Calculated properties

We ran DFT (r2SCAN) on the lithium zirconium antimonide Li11ZrSb5 (No. 8) and found that its largest transverse coefficient e31,f of a clamped film is 0.22 C/m².